Simulation summary

compound, space group, case, theory, remark, electron effective mass [m_e]
sodium manganese dioxide, P2/c, -, DFT (PBEsol), -, 1.66
Pb2Mg2SnSe5, R3m, -, DFT (PBEsol), doubtful: the gap is so narrow that the bands may be inverted, 0.24
In2Al6P5As3, P3m1, -, HLE17, -, 0.20
GaVO4, Pnc2, -, r2SCAN meta-GGA, doubtful, 2.21
HfV2WO10, P4, P = 10 GPa, MS-PBEl, doubtful, 1.44
WSSe, P-6m2, -, r2SCAN+D3(BJ), -, 0.42
boron trioxide-I, -, "ε_[0001] = +1.5%, uniaxial", GLLB-SC, "doubtful: the k-points may have missed a band edge, or a crossing of bands", 1.75
C5H5ClIAs, P21/m, -, r2SCAN meta-GGA, -, 1.67